Simulation summary

clean TiN(100) surface, bis(ethylcyclopentadienyl)ruthenium adsorbed on a full inhibitor layer of butyltrihydroxysilane (bound by Si(nBu)(OH)3 → SiC4H11O3* + ½ H2; 5.6 per nm²), less one molecule per cell,, lateral cell area: 1.78 nm² by rev-vdW-DF2//r²SCAN+rVV10 (remark: not checked against measurements) -> energy change on adsorption of the intact molecule (negative if bound) -0.59 eV
ZnO (hexagonal, P63mc) with 2.78% H occupancy on the O site (1.2×10²¹ cm⁻³), neutral dopants in a periodic supercell, lattice constants fixed at the undoped r2SCAN values, 3m site symmetry, without SOC by LAK on r²SCAN geometries (remark: not checked against measurements; another form is close in energy, and other methods may prefer it) -> no. of mobile electrons per dopant atom 1
hydroxyl-terminated MgO(111) with 13.1 bridging OH groups per square nanometer, surface Mg atom (bonded to 5 O; 1.1 Å below the adsorbate-free surface's top heavy atom; one of 2 alike) beside intact adsorbed SiCl4, 1.09 nm⁻² coverage by PBEsol ΔSCF on r²SCAN+rVV10 geometries (remark: its lab check passed, but had no case like this; its calibration, in a metal, may not carry over; a bond of the surface opens) -> Mg 2p3/2 binding energy (referenced to the vacuum level of the adsorbate-free surface, calibrated to one measured line) 51.65 eV
hole-induced peroxide defect (self-trapped holes, net charge +2) in underdense amorphous InGaZnO$_4$ (5.24 g/cm³), within a few angstroms of one oxygen site at the valence band top, originally bonded to gallium at 1.81 Å and zinc at 1.93 and 1.95 Å, Fermi level at the conduction band bottom, relative to the film without the defect by r²SCAN (remark: a learned potential made the glass; not checked against measurements, and a related check on crystals missed; one site in one model; the holes would rather be in the valence band) -> formation energy in charge state +2 3.57 eV
a-In–Ga–Zn–O with cation ratio In:Ga:Zn = 4:2:3, In atom (neighbours O at 2.07, 2.09, 2.16 and 2.39 Å; H at 1.82 Å; nearest metal Zn at 3.03 Å; 1.82 Å from the defect) at interstitial H (charge -1; as H on metal; nearest metals In at 1.8 Å, Ga at 2.3 Å, Ga at 2.7 Å, Zn at 2.8 Å and Zn at 3.0 Å) by LAK on r²SCAN geometries (remark: such values missed their lab check, which had only other elements; a learned potential made the glass; usually not the lowest form at this charge) -> quadrupole coupling constant C_Q of ¹¹⁵In 241 MHz, EFG asymmetry parameter η 0.22
gas-phase dissociative ionization e⁻ + BH2(SMe) → BH2 + SMe⁺ + 2 e⁻ by r²SCAN-D4//ωB97X-D3(BJ) (remark: not checked against measurements) -> 0 K thermochemical limit for the reaction 13.70 eV
wurtzite GaN, missing N atom (V$_\text{N}$), spin magnetic moments of 0 and 1 μB in charge states +1 and 0, respectively by DD-r²SCAN (remark: such barriers missed their lab check, and real ones can be far lower) -> classical barrier for hole capture at charge state 0 (configuration-coordinate diagram) 2.26 eV
Ti(CH$_3$CH(CH$_2$)CH$_3$)Cl$_3$ on the Al termination of Al$_3$Ti(110) by rev-vdW-DF2 (remark: this method missed its lab check) -> formation energy ΔE$_f$ with respect to solid titanium and gaseous CH$_4$, HCl and H$_2$ -3.33 eV